DFT results

Q: What does r²SCAN give for a carbon interstitial in rhodarsenide (Rh₂As)?
A: The interstitial carbon binding energy is -2.06 eV, the lattice volume expansion due to a single carbon interstitial is 16.9 Å3 and the C-induced change in net cell magnetic moment (one atom added) is 0.00 μ_B.

Task: estimate the r²SCAN result for a carbon interstitial in Nb1 Ni9 Sn2 (No. 123).
Answer: interstitial carbon binding energy -0.86 eV, lattice volume expansion due to a single carbon interstitial 7.8 Å3 and C-induced change in net cell magnetic moment (one atom added) 0.00 μ_B

Q: What does r²SCAN give for interstitial C in Ta6S (P-1)?
A: The interstitial carbon binding energy is 1.50 eV, the lattice volume expansion due to a single carbon interstitial is 4.2 Å3 and the C-induced change in net cell magnetic moment (one atom added) is 0.00 μ_B.

Q: What does r²SCAN give for a carbon interstitial in Ge1 Hf3 (No. 86)?
A: The interstitial carbon binding energy is 0.70 eV, the lattice volume expansion due to a single carbon interstitial is 3.4 Å3 and the C-induced change in net cell magnetic moment (one atom added) is 0.00 μ_B.